First-principles data

compound; case; functional; remark; net Ir loading per cycle at T = 300 °C [atoms/nm²]
thermal ALD of iridium from (ethylcyclopentadienyl)(1,5-cyclooctadiene)iridium and O3 on Ir(111); doses: 10 Pa for 2 s then 100 Pa for 10 s, with 5 s purges, cod: 1,5-cyclooctadiene; a mean-field microkinetic model on rev-vdW-DF2 (worse than guessing on published processes); "this model missed its lab check; the model has no sink for the precursor's carbon, so any that stays limits growth; saturation is unsure, as dense layers rebuild the surface; self-limited growth"; 0.41